| Formula | Case | Functional | Remark | Result |
|---|---|---|---|---|
| Co (0001), bare | reaction [C5H14NSi]* + CoCp(CO)2 → C5H5* + [C5H14NSi]Co(CO)2* (CoCp(CO)2 = dicarbonyl(cyclopentadienyl)cobalt) at a full inhibitor layer of (dimethylamino)trimethylsilane (bound by SiMe3(NMe2) → SiC5H14N* + ½ H2; 2.0 per nm²), lateral cell area: 1.47 nm² | rev-vdW-DF2//r2SCAN+rVV10 | not checked against measurements | reaction energy with the products still adsorbed, referenced to the separated reactants -1.11 eV |
| amorphous HfO₂ slab with a coverage of 6.7 OH nm⁻², holding the O-Ru(PhEt)(Et-chd·H)* complex from addition of Ru(PhEt)(Et-chd) to O-H* | reaction Ru(PhEt)(Et-chd·H)* + H2 → Ru(Et-chd·H)(H2)* + PhEt (with further changes of bonds), lateral cell area: 1.19 nm² | ωB97M-V//r2SCAN+rVV10 | not checked against measurements; one patch of a glass that a learned potential made; other bonds change too; the precursor's own reaction is doubtful | reaction energy with the products still adsorbed, referenced to the separated reactants 0.02 eV; reaction energy including product desorption, relative to the separated reactants 0.22 eV; desorption energy E_des of the gas-phase product 0.20 eV |
| Cu (111), bare | reaction [C5H7O2]* + HfCp2Me2 → Me* + [C5H7O2]Hf(C5H5)2Me* (HfCp2Me2 = bis(cyclopentadienyl)dimethylhafnium) at a full inhibitor layer of acetylacetone (enol) (bound by Hacac → C5H7O2* + ½ H2; 2.7 per nm²), lateral cell area: 1.48 nm² | rev-vdW-DF2//r2SCAN+rVV10 | not checked against measurements | reaction energy with the products still adsorbed, referenced to the separated reactants -1.07 eV |
| hydroxylated m-ZrO₂(1̄11) surface (4.5 bridging OH/nm²) | reaction [C5H7O2]* + Zr(NMe2)4 → NMe2* + [C5H7O2]Zr(NMe2)3* (Zr(NMe2)4 = tetrakis(dimethylamido)zirconium) at a full inhibitor layer of acetylacetone (enol) (bound by Hacac + OH* → C5H7O2* + H2O; 3.0 per nm²), lateral cell area: 1.33 nm² | HSE06-D3(BJ)//r2SCAN+rVV10 | not checked against measurements; other bonds change too | reaction energy with the products still adsorbed, referenced to the separated reactants 1.74 eV |
| β-Si₃N₄(0001) slab with coverages of 6.0 nm⁻² for Si-H and 6.0 nm⁻² for NH | reaction Ru(tmm)(CO)3 → Ru(tmm)(CO)2* + CO (Ru(tmm)(CO)3 = tricarbonyl(trimethylenemethane)ruthenium), lateral cell area: 1.50 nm² | rev-vdW-DF2//r2SCAN+rVV10 | not checked against measurements | reaction energy including product desorption, relative to the separated reactants 1.14 eV |
| amorphous MoO₃ with an OH density of 4.1 nm⁻², as a model of native Mo oxide | reaction Ru(PhEt)(Et-chd) → C16H21Ru* + H* (by C-H scission; Ru(PhEt)(Et-chd) = (1-ethyl-1,4-cyclohexadiene)(ethylbenzene)ruthenium), lateral cell area: 1.46 nm² | rev-vdW-DF2//r2SCAN+rVV10 | not checked against measurements; one patch of a glass that a learned potential made | reaction energy with the products still adsorbed, referenced to the separated reactants -1.17 eV |
| disordered RuO2 layer on Ru(0001), with 3.8 OH per nm² (a model of ruthenium's native oxide) | reaction [C4H10O3P]H* + Ru(EtCp)2 → [C4H10O3P]Ru(EtCp)* + EtCpH (Ru(EtCp)2 = bis(ethylcyclopentadienyl)ruthenium) at a full inhibitor layer of butylphosphonic acid (bound by BuPO3H2 + OH* → PC4H10O3* + H2O; 3.8 per nm²), 1.57 nm² cell | rev-vdW-DF2//r2SCAN+rVV10 | not checked against measurements; a spectator ligand has slipped on or left its metal; its electronic state is in doubt; one patch of a glass that a learned potential made | reaction energy with the products still adsorbed, referenced to the separated reactants 1.96 eV |
| W (110), bare | reaction CH3S* + H2O → MeSH + OH* at a full inhibitor layer of methanethiol (bound by MeSH → CH3S* + ½ H2; 8.1 per nm²), lateral cell area: 1.48 nm² | r2SCAN+rVV10 | this method missed its lab check on layers' densities and losses; other bonds change too | reaction energy including product desorption, relative to the separated reactants 0.71 eV |